1. rhombohedral KLaPo₂ (space group R-3m, no. 166): r2SCAN+rVV10 shifted to the HSE06 gap no(589 nm) 3.11, refractive index along the c axis at 589 nm 2.75
2. tetragonal Cl₄I₂PtRb₂ (space group I4/mmm, no. 139): r2SCAN+rVV10 shifted to the HSE06 gap no(589 nm) 2.26, refractive index along the c axis at 589 nm 3.23
3. tetragonal Lu₂O₆Sr₃ (space group I4/mmm, no. 139): r2SCAN shifted to the HSE06 gap no(589 nm) 1.88, refractive index along the c axis at 589 nm 1.95
4. monoclinic C₁₁H₁₃BrN₂O₂ (space group P2₁, no. 4): r2SCAN+rVV10 shifted to the HSE06 gap refractive index along the c axis at 589 nm 1.68, refractive index for 589 nm light polarised parallel to the b-axis 1.80, refractive index n at 589 nm for polarisation normal to (100) 1.95